DFT results

Formula; Space group; Case; Functional; Remark; Result
cubic PtIn2; Fm-3m; iridium dopant on a platinum site, 1 out of 8; GGA-PBE; -; electronic density of states near the Fermi level (within about 0.4 eV) 0.430 states/eV per atom
MgZn3O4; Pm; -; WC; -; effective mass of electrons 0.21 m_e
orthorhombic Ga3AsN2; Cmc21; -; DFT-LDA; -; ΔEf -0.49 eV per atom
monoclinic Mg2CdZnO4; Pm; -; GGA-PBEsol; -; K0 121 GPa
rhombohedral Li2Si; R-3m; -; GGA-PBEsol; -; electronic density of states near the Fermi level (within about 0.4 eV) 0.181 states/eV per atom
monoclinic MoP2; C2/m; (100) facet, 7.4 Å thick film; GGA-PBEsol; -; electronic density of states near the Fermi level (within about 0.2 eV) 0.432 states/eV per atom
monoclinic Si6GeC5; Pm; -; GFN1-xTB (tight binding); -; "electronic density of states near the Fermi level (within about 0.4 eV) 0.067 states/eV per atom; ΔH_mix relative to SiGe (Pm) and SiC (Pm) -21.14 meV per atom"
AlInGa6Sb8; F-43m; -; PET-OMat-S (machine-learned potential); -; volume 30.8 Å^3/atom
TiGeSi; C2/c; -; PET-OMAD-S (machine-learned potential); -; ΔEf -0.58 eV per atom
trigonal B3PSb2; P3m1; tin dopant on an antimony site (site 1 of 2), biaxially strained by +1% in the (0001) plane ({111} in cubic notation), substituted fraction 1/8; GGA-PBEsol; -; "a-axis lattice constant 3.580 Å; c-axis length 8.699 Å; average nearest-neighbor distance at the 4-coordinate dopant site 2.252 Å; relative variation of the volume per atom 0.528 %"
ordered InSe0.5S0.5; -; bromine dopant on a selenium site in a sheet, 1 out of 9; GGA-PBEsol; doubtful; "total spin magnetic moment of the cell 0.500 μB; largest atomic spin magnetic moment 0.013 μB"
tetragonal GaAl2As3; I-4m2; (100) facet, 8.0 Å thick film; DFT-LDA; -; EA 4.24 eV
SrAl2Si2; P-3m1; (10-11) surface, 9.8 Å film; PBE+D3; doubtful; electronic density of states near the Fermi level (within about 0.2 eV) 0.075 states/eV per atom
tetragonal ordered YAl0.5In2.5; I4/mmm; -; r²SCAN; -; "transverse sound velocity vt of the polycrystalline aggregate 2.113 km s⁻¹; ΘD (elastic) 244.3 K"
trigonal ZrSn3Se8; P-3m1; sheet, 1-layer; PBE+D3(BJ); -; ionization potential 5.94 eV
monoclinic WGeSi; Cm; -; MACE-MPA-0 (machine-learned potential); -; ΔEf -0.13 eV per atom
Fe5Rh2Pd3; P4/mmm; -; r2SCAN+rVV10; -; "electronic density of states near the Fermi level (within about 0.4 eV) 0.771 states/eV per atom; spin polarisation near the Fermi level -56.74 %; largest atomic spin magnetic moment 3.305 μB"
cubic Fe5Co3; Im-3m; -; AM05; -; "electronic density of states near the Fermi level (within about 0.4 eV) 0.702 states/eV per atom; spin polarisation near the Fermi level -42.26 %; largest atomic spin magnetic moment 2.637 μB"
rhombohedral ordered GaTe0.5Se0.5; R3m; sheet, 2-layer stack; rev-vdW-DF2; doubtful; ionization potential 4.99 eV
HfZrSi2; Pmc21; -; GGA-PBE; -; electronic density of states near the Fermi level (within about 0.2 eV) 0.235 states/eV per atom
NiAs-type RhTe; -; neutral rhodium-on-tellurium antisite, 32-atom supercell; GGA-PBEsol; -; "mean outward NN displacement Δr around the defect -0.064 Å; max. displacement of host atoms 0.085 Å"
tetragonal NbAs; I41md; (110) facet, 3.6 Å thick film; DFT-LDA; doubtful: it includes the strain energy of another functional's geometry; surface energy per unit area 2.09 J/m^2
rhombohedral ordered GaP0.6As0.4; R3m; -; r²SCAN; -; volume 21.2 Å^3/atom
Ga5As4Sb; Cm; neutral Ga vacancy (site 3 of 5), 30-atom cell; GGA-PBEsol; doubtful: the moment doesn't fit the electron count, so bands are partly filled on this k-mesh; theoretical energy gap between occupied and unoccupied states 0.000 eV